r2SCAN meta-GGA run on NTi [Fm-3m], ordered alloy with Cr substituting for 1 of 8 Ti atoms, neutral Ti7CrN8 cell of symmetry Fm-3m (remark: good to about 1 Å³) finished: volume change per Cr atom relative to the pure host = -1.1 Å3